[HSE06] tetragonal ordered TiIn₀.₈Al₀.₂ in P4/mmm, tetragonal: DOS within ~0.2 eV of EF = 0.487 states/eV per atom
[rVV10] monoclinic NbMn₂S₆ in C2/m, monoclinic, nanosheet, number of layers: 1: DOS within ~0.2 eV of EF = 0.406 states/eV per atom, spin polarization P close to the Fermi level = -75.19 %, largest local spin magnetic moment μ_spin = 2.567 Bohr magnetons
[HSE12s] Ag3Cu, (110) film, about 8 Å thick ({100} on the underlying cubic axes), with Zn for the outermost Ag (remark: doubtful): DOS within ~0.2 eV of EF = 0.228 states/eV per atom
[PBEsol] tetragonal Ta₃WRu₂(101) surface in P4/mmm, tetragonal, 9.0 Å thin film: DOS within ~0.2 eV of EF = 0.860 states/eV per atom
[HISS] orthorhombic ScNb₂B₄(100) surface in Immm, orthorhombic, 7.8 Å thin film: DOS within ~0.2 eV of EF = 0.356 states/eV per atom
[PBEsol] hexagonal BaGaAl(112̄0) surface in P6̄m2, hexagonal, 17.7 Å thin film: DOS within ~0.2 eV of EF = 0.743 states/eV per atom
[r²SCAN+SOC] rhombohedral AgInSn(112̄0) surface in R3m, rhombohedral, 8.4 Å thin film: DOS within ~0.2 eV of EF = 0.352 states/eV per atom
[MS-B86bl] rhombohedral FeCu₂Al₄(0001) surface in R3̄m, rhombohedral, 19.7 Å thin film: DOS within ~0.2 eV of EF = 0.327 states/eV per atom, spin polarization P close to the Fermi level = 37.57 %, largest local spin magnetic moment μ_spin = 1.137 Bohr magnetons
[optB88-vdW] rhombohedral nickel phosphorus triselenide in R3̄, rhombohedral, nanosheet, number of layers: 1 (remark: not the ground state): DOS within ~0.2 eV of EF = 0.422 states/eV per atom, spin polarization P close to the Fermi level = -14.18 %, largest local spin magnetic moment μ_spin = 1.091 Bohr magnetons
[r²SCAN+SOC] cubic TiPtCuAl(110) surface in F4̄3m, cubic, 8.6 Å thin film: DOS within ~0.2 eV of EF = 0.510 states/eV per atom
[PBEsol] tetragonal Au₅CuBi₄(110) surface in I4, tetragonal, 18.2 Å thin film: DOS within ~0.2 eV of EF = 0.455 states/eV per atom
[PBEsol+SOC] tetragonal PuOs₂Si₂(100) surface in I4/mmm, tetragonal, 6.1 Å thin film: DOS within ~0.2 eV of EF = 1.801 states/eV per atom, largest local spin magnetic moment μ_spin = 4.731 Bohr magnetons, maximum on-site orbital magnetic moment (absolute value) = 2.873 Bohr magnetons
[HSE06] tetragonal Co₃Pd(100) surface in I4/mmm, tetragonal, 7.2 Å thin film (remark: doubtful: the run may have ended in a false, metastable or unconverged electronic or spin state): DOS within ~0.2 eV of EF = 0.254 states/eV per atom, spin polarization P close to the Fermi level = -18.95 %, largest local spin magnetic moment μ_spin = 2.262 Bohr magnetons
[r²SCAN+rVV10] tetragonal Ba₂ScO₄(001) surface in I4/mmm, tetragonal, 6.6 Å thin film: DOS within ~0.2 eV of EF = 1.303 states/eV per atom
[LDA] rhombohedral BaPdAg₂Ga₄(101̄0) surface in R3̄m, rhombohedral, 6.3 Å thin film: DOS within ~0.2 eV of EF = 0.410 states/eV per atom
[PBEsol] rhombohedral Zr₃N₂(112̄0) surface in R3m, rhombohedral, 4.8 Å thin film: DOS within ~0.2 eV of EF = 0.844 states/eV per atom
[HISS] tetragonal Ti₄CrN₅ in I4/mmm, tetragonal (remark: not the ground state): DOS within ~0.2 eV of EF = 0.271 states/eV per atom, spin polarization P close to the Fermi level = -15.24 %, largest local spin magnetic moment μ_spin = 2.568 Bohr magnetons
[PBEsol] tetragonal ScZr₃Cu₄(110) surface in P4/mmm, tetragonal, 4.5 Å thin film: DOS within ~0.2 eV of EF = 1.238 states/eV per atom
[PBEsol] Nb5In2 in C2/m: DOS within ~0.2 eV of EF = 0.896 states/eV per atom, arithmetic mean of the Voigt and Reuss shear moduli = 56.46 GPa, Hill-averaged Young's modulus = 151.2 GPa, νH = 0.339, aggregate compressional wave velocity VP = 5.106 km/s, vt (polycrystal) = 2.518 km/s
[mBEEF] MgNi₂Si₂, (100) thin film, ≈11-Å-thick layer, indices in the ordered crystal's lattice basis: DOS within ~0.2 eV of EF = 0.443 states/eV per atom
[PBEsol] rhombohedral Mn₂ZnC(112̄0) surface in R3̄m, rhombohedral, 4.2 Å thin film: DOS within ~0.2 eV of EF = 0.644 states/eV per atom, spin polarization P close to the Fermi level = -19.07 %, largest local spin magnetic moment μ_spin = 2.386 Bohr magnetons
[MS-B86bl] rhombohedral SrIrZn₂(112̄0) surface in R3̄m, rhombohedral, 8.6 Å thin film: DOS within ~0.2 eV of EF = 0.404 states/eV per atom
[r²SCAN+SOC] LaRh2 in P63/mmc, (10-10) surface, 9.3 Å film: DOS within ~0.2 eV of EF = 0.872 states/eV per atom
[PBEsol] rhombohedral AgMnSe₂(112̄0) surface in R3m, rhombohedral, 5.5 Å thin film (remark: not the ground state): DOS within ~0.2 eV of EF = 0.390 states/eV per atom, spin polarization P close to the Fermi level = 45.69 %, largest local spin magnetic moment μ_spin = 3.886 Bohr magnetons